Computed values

a ZnCd₄SSe₄(112̄0) slab (R3m) (6.3-Å-thick slab) was studied in HISS, where its calculated E_gap equals 2.83 eV.